Calculated properties

SiHOH* fragmentation step giving OH* + SiH* on an Ru(10-15) slab by harmonic transition-state theory on r²SCAN+rVV10//rev-vdW-DF2 (remark: the same calculation in rev-vdW-DF2 missed its lab check on barriers; the barrier may be far too high, as the path may not begin at the reactant's lowest pose) => log10 of the forward rate constant in s⁻¹ at 200 °C 3.5, log10 of the forward rate constant in s⁻¹ at 300 °C 5.0, log10 of the forward rate constant in s⁻¹ at 400 °C 6.0, lg(k_rev/s⁻¹) at 300 °C, site-normalised, unit coverages -1.8